Formula, Symmetry, Case, Functional, Result
NiFe8Pt, Cmmm, -, PBEsol, density of states within about 0.2 eV of the Fermi level 1.056 states/eV per atom; spin polarisation near the Fermi level 10.22 %; largest spin moment on one atom 2.509 μB
RuCoPbO6, P312, -2.25% uniaxial strain along [0001], r2SCAN, magnetic moment 0.14 μB/atom
In5As3S3, Pmm2, "under biaxial strain of +3.6% in the (010) plane, other dimensions fixed", HSE06, calculated band gap 0.92 eV
C20H8Se2, P21/c, -, r²SCAN+D3(BJ), electron effective mass 5.39 m_e